Q: What does MS0 give for AlGaInScO6 (space group R3, no. 146)?
A: The energy of mixing from In2GaAlO6 and Sc2GaAlO6 in the R-3 structure is 6.086 meV/atom.